DFT results

* V3SiGe5 in C2: OFR2 (remark: doubtful: it includes the strain energy of another functional's geometry) energy relative to the composition-weighted average of VSi2 and VGe2 in their P6222 forms 15.91 meV atom⁻¹